Calculated properties

Q: What does hybrid DFT (HSE06) give for Ca₆Cr₂N₆H [R3̄]?
A: The computed band gap Eg is 1.08 eV.

Task: estimate the DFT (r2SCAN) result for Y5AgZn4 [P4/mmm].
Answer: imaginary part of the dielectric constant due to interband transitions at 0.5 eV 33, imaginary part of the dielectric constant due to interband transitions at 0.75 eV 27, imaginary part of the dielectric constant due to interband transitions at 1 eV 20, imaginary part of the dielectric constant due to interband transitions at 1.25 eV 18, imaginary part of the dielectric constant due to interband transitions at 1.5 eV 19 and imaginary part of the dielectric constant due to interband transitions at 2 eV 15

Q: What does r²SCAN+U give for Ba3AcMn2O8 [Amm2]?
A: The Fermi-level density of states g(EF) in the presence of SOC is 0.04 per eV per atom.

Q: What does DFT (r2SCAN) give for Sr₃Ga₃Ge₂ [Cmcm]?
A: The DOS(EF) is 0.32 per eV per atom.

Task: estimate the DFT (r2SCAN) result for PbAl2Si2O8 [C2/c].
Answer: conduction-band effective mass along the [101] axis 0.68 m_e, conduction-band effective mass along b 1.4 m_e and electron effective mass along a direction 24° from [001] 1.9 m_e

Q: What does r²SCAN+U shifted to the HSE06 gap give for Fe₄OF₇ [P2₁]?
A: The long-wavelength refractive index is 1.70, the electronic part of the relative permittivity (εel) is 2.89, the n at 589 nm is 1.76, the long-wavelength birefringence is 0.140, the birefringence at 589 nm is 0.230 and the optical absorption edge at 1 μm⁻¹ (direct transitions only) is 2.16 eV.

Q: What does DFT (r2SCAN) give for NaCuPtO₄ [Imma]?
A: The energy above the convex hull is 0.0 meV/atom, the cohesive energy is 4.09 eV atom⁻¹, the crystallographic density Dx is 6.98 g cm⁻³ and the energy of formation including the spin-orbit interaction is -0.957 eV atom⁻¹.

Q: What does r²SCAN+rVV10 give for the 57Fe nuclear gamma resonance (NGR) spectrum of CsFe₄HC₁₃O₁₃ [Cc]?
A: The average Mössbauer isomer shift with respect to α-iron is -0.18 mm/s.

Q: What does r²SCAN+rVV10 shifted to the HSE06 gap give for PbInNpCl6 [P-31c]?
A: The optical absorption edge at 1 μm⁻¹ (direct transitions only) is 4.29 eV, the computed energy difference ΔE (absorption onset minus band gap) is 0.84 eV, the optical absorption edge at 10 μm⁻¹ (direct transitions only) is 4.76 eV, the α at 589 nm (direct transitions only) is 0.00 per μm and the η_max of an ideal 0.5 μm thick solar cell (direct transitions only) is 0.3 %.

Q: What does r²SCAN+rVV10 give for SrPdBi₃ [Pmn2₁]?
A: The formation enthalpy is -0.48 eV atom⁻¹.

Task: estimate the DFT (r2SCAN) result for Sr₂ScO₄ [I4/mmm].
Answer: spectral width of the indefinite-permittivity range 0.35 eV and mean ε2 over 800–2500 nm (interband only, no Drude term) 4.9

Task: estimate the r²SCAN+SOC result for KAgCrO₄ [P2₁/m].
Answer: VB spin splitting 0.00 meV, k-linear spin-splitting coefficient of the valence band 0.00 eV Å, energy separation of the spin-split conduction bands 0.00 meV and conduction-band spin-splitting coefficient α 0.00 eV Å

Task: estimate the DFT (r2SCAN) result for Sr₂RhPaO₆ [Fm3̄m].
Answer: nearest-neighbour bond length d(Rh–O) 2.01 angstrom, nearest-neighbour bond length d(Pa–O) 2.14 angstrom and nearest-neighbour bond length d(Sr–O) 2.93 angstrom

Q: What does DFT (r2SCAN) give for Pd3Ge [Pm-3m]?
A: The palladium 4d density of states at the Fermi energy per eV per palladium atom is 0.31, the germanium 4s density of states at the Fermi energy per eV per germanium atom is 0.003 and the germanium 4p density of states at the Fermi energy per eV per germanium atom is 0.036.

Task: estimate the r²SCAN+rVV10 result for C5H5NOS [Pna21].
Answer: Vzz at the O nucleus -17.4 ×10²¹ V/m², η of the EFG at O 0.21, magnitude of CQ(O) 10.8 MHz, highest-frequency O NQR line 3.21 MHz, Vzz at the N nucleus -8.32 ×10²¹ V/m² and η of the EFG at N 0.11

Task: estimate the r²SCAN+U result for MnSnVF6 [P-31c].
Answer: net magnetization 0.17 T